Calculated properties

pyrochlore Lu2Ti2O7 (Fd-3m) by LDA => theoretical Eg 2.54 eV